First-principles data

PET-OMAD-S (machine-learned potential) run on AsCdGeP [I212121, no. 24] finished: volume per atom = 23 Å³ per atom
B3PW91 run on CdS2Se2Zn3 [Cmm2, no. 35] finished: calculated minimum vertical band gap = 2.628 eV